{"compound": "Sn3Co7Au2", "space_group": "P3m1", "method": "GGA-PBEsol", "density of states within about 0.4 eV of the Fermi level [states/eV per atom]": 1.123, "spin polarisation near the Fermi level [%]": -59.59, "largest spin moment on one atom [μB]": 1.605}
{"compound": "face-centered cubic barium", "method": "AM05", "density of states within about 0.4 eV of the Fermi level [states/eV per atom]": 1.723}
{"compound": "cubic Ti2MgO4", "method": "r²SCAN", "density of states within about 0.4 eV of the Fermi level [states/eV per atom]": 0.580}
{"compound": "Au10SrBa", "space_group": "P6/mmm", "system": "-1.6% uniaxial deformation along [0001]", "method": "WC", "density of states within about 0.4 eV of the Fermi level [states/eV per atom]": 0.376}
{"compound": "TiSSe", "space_group": "P3m1", "method": "PBE+D3(BJ)", "density of states within about 0.4 eV of the Fermi level [states/eV per atom]": 0.290}
{"compound": "TiZr2N3", "space_group": "P21/m", "system": "+2% equibiaxial strain in (010)", "method": "GGA-PBEsol", "density of states within about 0.4 eV of the Fermi level [states/eV per atom]": 0.372, "energy relative to the unstrained cell [meV/atom]": 13.64, "mean in-plane stress, positive in tension [GPa]": 9.634}
{"compound": "VWHfC3", "space_group": "P-3m1", "system": "P = 5 GPa", "method": "SCAN", "density of states within about 0.4 eV of the Fermi level [states/eV per atom]": 0.397}
{"compound": "SnSi11", "space_group": "P3m1", "system": "-0.75% equibiaxial strain in (0001)", "method": "r²SCAN", "density of states within about 0.4 eV of the Fermi level [states/eV per atom]": 0.059, "energy relative to the unstrained cell [meV/atom]": 1.650, "mean in-plane stress, positive in tension [GPa]": -1.685}
{"compound": "NbTaO4", "space_group": "Pmmm", "method": "vdW-DF-C09", "density of states within about 0.4 eV of the Fermi level [states/eV per atom]": 0.414}
{"compound": "Al9Fe2Ba", "space_group": "P6/mmm", "system": "-1% equibiaxial strain in (0001)", "method": "MS2", "remark": "doubtful", "density of states within about 0.4 eV of the Fermi level [states/eV per atom]": 0.512}
{"compound": "Ta2Mo4Co7", "space_group": "R3m", "method": "GGA-PBEsol", "density of states within about 0.4 eV of the Fermi level [states/eV per atom]": 1.198, "spin polarisation near the Fermi level [%]": -1.47, "largest spin moment on one atom [μB]": 0.368}
{"compound": "SnPb6AlZr10", "space_group": "P-31m", "method": "GGA-PBEsol", "density of states within about 0.4 eV of the Fermi level [states/eV per atom]": 0.603}
{"compound": "Nb3HfS8", "space_group": "P-3m1", "method": "GFN1-xTB (tight binding)", "remark": "doubtful: it relaxed to a cell whose proportions differ from the given one's by over 8%", "density of states within about 0.4 eV of the Fermi level [states/eV per atom]": 0.945}
{"compound": "Al6N5P", "space_group": "P3m1", "method": "r²SCAN", "density of states within about 0.4 eV of the Fermi level [states/eV per atom]": 0.059}
{"compound": "ZnCoO2", "space_group": "P3m1", "system": "spin-restricted", "method": "GGA-PBEsol", "density of states within about 0.4 eV of the Fermi level [states/eV per atom]": 0.845, "energy relative to the ferromagnetic start [meV per Co atom]": 506.0}
{"compound": "1T-ferrous chloride", "space_group": "P-3m1", "method": "rev-vdW-DF2", "density of states within about 0.4 eV of the Fermi level [states/eV per atom]": 0.813, "largest spin moment on one atom [μB]": 3.491, "lab value": "FeCl2 (hexagonal, R-3m): ordered moment 4.4 μB (for Fe, neutron diffraction)"}